Formula, Symmetry, Case, Method, Result
NbFe2, Fd-3m, "Mo substituting for Fe, 1 in 16", DFT (PBEsol), density of states within about 0.4 eV of the Fermi level 1.334 states/eV per atom; spin polarisation near the Fermi level -5.31 %; net spin moment of the cell 11.81 μB; largest spin moment on one atom 1.079 μB
PtAl4Si, R-3m, "neutral Pt monovacancy, 24-atom cell", DFT (PBEsol), density of states within about 0.4 eV of the Fermi level 0.343 states/eV per atom